Computed values

Within TASK on r2SCAN geometries, β-Ga2O3 (C2/m) with Ti on 1.67% of the Ga sites (6.3×10²⁰ cm⁻³) (periodic array of neutral dopants, site beside 6 O, at the undoped r2SCAN lattice, no spin-orbit coupling) (remark: not checked against measurements) is found to have a mean energy of the lowest majority-spin Ti d level in the conduction band (above the valence band edge) of 5.09 eV, a bottom of the lowest majority-spin Ti d level in the conduction band (above the valence band edge) of 5.00 eV, a top of the lowest majority-spin Ti d level in the conduction band (above the valence band edge) of 5.17 eV, a filling of the lowest majority-spin Ti d level in the conduction band of 0.0 % and a share on Ti of the lowest majority-spin Ti d level in the conduction band of 87 %.